First-principles data

According to r2SCAN+U, orthorhombic ZrNiMgO₄ (Pmma) has a ΔHf of -2.8 eV/atom.

According to spin-polarised G₀W₀@HSE06 (with r2SCAN+U's spin-orbit coupling added), monoclinic In₂MnZnCu₂O₆ (Pm) has a conduction-band-edge exchange splitting ΔEex (G₀W₀/HSE06 + SOC) of 0.00 eV, a HSE06+G0W0 band gap with spin-orbit coupling of 2.02 eV and an E(lowest empty d) − E_CBM (G₀W₀/HSE06 + SOC) of 4.32 eV.

According to HSE06, Li5CaF7 (Cmcm) has a calculated band gap Eg of 10.1 eV.

According to r2SCAN+U+rVV10, triclinic TiCO₃ (P-1) has a ΔHf of -2.3 eV/atom.

According to r2SCAN, Ga2Ge7 (P-3m1) has a density ρ of 5.22 g/cm³, an energy relative to competing phases of 79 meV atom⁻¹, a cohesive energy of 3.57 eV/atom and a DOS(EF) of 0.12 per eV per atom.

At the r2SCAN level, the (011) facet of orthorhombic RuFeY (Imma) shows a workfunction of 2.8 eV.

According to r2SCAN, orthorhombic IrMn₃ (Cmcm) has a magnetic moment per atom of 1.0 Bohr magnetons per atom.

At the r2SCAN level, cubic SnRu₂Lu (Fm-3m) shows a magnetic moment per atom of 0.0 Bohr magnetons per atom.

At the r2SCAN level, monoclinic Mo₉Ge (P2/m) shows a magnetic moment per atom of 0.0 Bohr magnetons per atom.

At the r2SCAN+DMFT at 600 K with a fixed double counting, paramagnetic level, orthorhombic CoFe₄B₃ (Fmm2) shows a DMFT spectral gap in the paramagnetic state of 0.0 eV.

At the r2SCAN level, hexagonal Mn₃V₂Ge (P6₃/mmc) shows a volume per atom of 14 Å³/atom.

According to r2SCAN+D4, hexagonal GST (P-3m1) has a magnetic moment per atom of 0.0 Bohr magnetons per atom.

According to r2SCAN, orthorhombic Ni₃V₅Hf₂ (Cmcm) has a ΔHf of -0.2 eV/atom.

At the r2SCAN+rVV10 level, monoclinic AlCdGeAs₃ (Cc) shows a volume per atom of 24 Å³/atom.

According to r2SCAN, tetragonal TaLi₄O₄ (I4/m) has a density ρ of 4.77 g/cm³, an energy relative to competing phases of 105 meV atom⁻¹, a cohesive energy of 5.22 eV/atom and a DOS(EF) of 0.03 per eV per atom.

According to G₀W₀@HSE06 with spin-orbit coupling, rhombohedral Sb₂Po₂Te (R-3m) (start: HSE06) has a G0W0 class margin of 0.51 eV, an E_inv (G0W0, negative for inverted bands) of -0.78 eV and a persistent inversion energy in the single-shot GW approximation of -0.51 eV.

At the r2SCAN+rVV10 level, trigonal Bi₂Te (P-3m1) shows a ΔHf of -0.2 eV/atom.

At the r2SCAN level, orthorhombic ZnHfSi₂ (Pmm2) shows a density ρ of 7.78 g/cm³, an energy relative to competing phases of 203 meV atom⁻¹, a cohesive energy of 4.52 eV/atom and a DOS(EF) of 0.37 per eV per atom.

According to r2SCAN+rVV10, orthorhombic diiron arsenide (Pmmn) has a density ρ of 7.62 g/cm³, a cohesive energy of 4.35 eV/atom and a DOS(EF) of 0.493 per eV per atom.

At the r2SCAN level, orthorhombic Ti₂BC (Cmcm) shows a magnetic moment per atom of 0.0 Bohr magnetons per atom.

In the lab, FeLa2S4 (monoclinic superstructure) shows a density of 4.98 g/cm³ (X-ray density, X-ray diffraction). At the r2SCAN+rVV10 level, cubic FeLa₂S₄ (Fd-3m) shows a density ρ of 4.12 g/cm³, an energy relative to competing phases of 244 meV atom⁻¹ and a cohesive energy of 5.39 eV/atom.

At the PBEsol level, VCrPt4 (Pmmn) shows a G of 132 GPa and a modulus of elasticity of 339 GPa.

At the r2SCAN+rVV10 level, InGa2AlO6 (P21/c) shows a magnetic moment per atom of 0.0 Bohr magnetons per atom.

According to r2SCAN+U, Mg2In2O5 (P1) (no spin) has a density ρ of 5.81 g/cm³.

At the r2SCAN+rVV10 level, orthorhombic Ga₂S₉ (Aea2) shows a calculated Eg (direct) of 2.03 eV.

According to r2SCAN, Nb2MoZn6 (I4/mmm) has a volume per atom of 15 Å³/atom.

At the r2SCAN level, ZrTiO4 (P21/c) shows a volume per atom of 11 Å³/atom.

At the HSE06 level, monoclinic Co₃O₂F₄ (P2₁) shows a calculated Eg (direct) of 2.21 eV.

At the G₀W₀@r2SCAN level, orthorhombic lithium orthovanadate (Pmn2₁) shows a calculated smallest vertical QP gap minus fundamental QP gap (G₀W₀ without e–h interaction) of 0.06 eV.

According to diffusion Monte Carlo on cohesion (with LDA's fixed nodes), rhombohedral boron suboxide (R-3m) has a DMC cohesive energy of 6.30 eV/atom.

At the r2SCAN+rVV10 level, monoclinic WOSe (P2₁/m) shows a ΔHf of -1.2 eV/atom.

According to HSE06, cubic V₂SiO₄ (Fd-3m) has a volume per atom of 10 Å³/atom.